Computed values

## MgN4TiV2 (#58)
r²SCAN results
density ρ: 5.37 g cm⁻³
decomposition energy ΔE_d (compound minus competing phases): 14 meV atom⁻¹
atomization energy per atom: 5.81 eV per atom
total density of states (TDOS) at E_F: 0.03 per eV per atom

## FeAlSb2O8 (P2/m)
r²SCAN+U results
density ρ: 5.90 g cm⁻³
decomposition energy ΔE_d (compound minus competing phases): 10 meV atom⁻¹